Task: estimate the r²SCAN+rVV10 result for CF₃COOH on an amorphous SiO₂ film surface with [OH] = 4.1 nm⁻² (0.69 intact molecules per nm²) (remark: one small patch, and a learned potential made the glass; the surface is metastable, as it has a lower form).
Answer: surface deformation energy 0.07 eV, adsorbate deformation energy 0.05 eV, adsorbate-slab interaction energy, excluding deformation energies -1.15 eV and nonlocal dispersion contribution to the adsorption energy -0.34 eV